Computed values

Crystal  Space group  System  Functional  Remark  Result
orthorhombic Co5Fe  Cmmm  (010) surface plane, 15.8 Å film  PBEsol  doubtful  spin polarisation in the vicinity of the Fermi level -65.21 %
orthorhombic Fe3O4  Amm2  substitutional calcium on the iron site (site 1 of 2), 1 in 18  r2SCAN  -  spin polarisation in the vicinity of the Fermi level 1.53 %; total spin magnetic moment of the cell 4.442 μB; maximum spin magnetic moment on a single atom 3.909 μB
Fe7Ga3  C2/m  (110) surface, 10.5 Å film  BEEF-vdW  doubtful  spin polarisation in the vicinity of the Fermi level -39.63 %
Ti4MnSe8  R-3m  Pb substituting for Ti (site 2 of 2), 1 in 16  PBEsol  doubtful  spin polarisation in the vicinity of the Fermi level -1.07 %; total spin magnetic moment of the cell 16.85 μB
orthorhombic Zn2Fe  Cmcm  (001) surface plane, 6.3 Å film  r2SCAN  doubtful  spin polarisation in the vicinity of the Fermi level -53.55 %
orthorhombic Sn6Au2Mn  Immm  (001) surface plane, 14.3 Å film  HSE06  -  spin polarisation in the vicinity of the Fermi level 1.18 %; maximum spin magnetic moment on a single atom 3.841 μB
cubic Pd7Ir  Fm-3m  substitutional cobalt on the iridium site, 1 in 4  MS1  -  spin polarisation in the vicinity of the Fermi level -10.82 %; total spin magnetic moment of the cell 9.207 μB; maximum spin magnetic moment on a single atom 2.347 μB
trigonal Cu2RuBa3O9  P-3m1  neutral missing oxygen atom (next to 1 Cu and 1 Ru), 30-atom cell  r2SCAN  doubtful: the cells may be in different spin or electronic states, so their differences needn't come from the stated change  spin polarisation in the vicinity of the Fermi level 58.75 %; total spin magnetic moment of the cell 4.982 μB
monoclinic Cu2ScO4  C2/c  substitutional magnesium on the scandium site, 1 in 4  GAM  -  spin polarisation in the vicinity of the Fermi level 13.63 %; total spin magnetic moment of the cell 1.583 μB; maximum spin magnetic moment on a single atom 0.291 μB
cubic PtFeSc2  Fm-3m  neutral oxygen interstitial defect, 32-atom cell  r2SCAN  -  spin polarisation in the vicinity of the Fermi level -42.47 %; maximum spin magnetic moment on a single atom 2.405 μB
trigonal PbCoIrO6  P312  neutral native cobalt interstitial, 27-atom cell  r²SCAN+rVV10  -  spin polarisation in the vicinity of the Fermi level -1.36 %; total spin magnetic moment of the cell 4.072 μB; maximum spin magnetic moment on a single atom 0.607 μB
monoclinic Ni3PdCo2  C2/m  (010) surface plane, 11.4 Å film  r2SCAN  -  spin polarisation in the vicinity of the Fermi level -69.08 %; maximum spin magnetic moment on a single atom 2.173 μB
triclinic Sn2VTaSe8  P-1  -  MS-B86bl  -  spin polarisation in the vicinity of the Fermi level 31.16 %; maximum spin magnetic moment on a single atom 1.745 μB
B1 HfN  -  substitutional manganese on the hafnium site, 6.25% Mn  PBEsol  -  spin polarisation in the vicinity of the Fermi level 2.55 %
tetragonal NiPtCoFe3  P4mm  (110) surface plane, 7.5 Å film  PBEsol  doubtful  spin polarisation in the vicinity of the Fermi level -69.10 %
trigonal Pt7Rh2  P-31m  substitutional cobalt on the platinum site (next to 6 Pt and 6 Rh), 1 in 21  r2SCAN  -  spin polarisation in the vicinity of the Fermi level -4.76 %; maximum spin magnetic moment on a single atom 2.343 μB